We ran DFT (r2SCAN) on the (100) surface of Fe4Co3Ir (Im-3m) and found that its surface energy is 2.8 J/m2.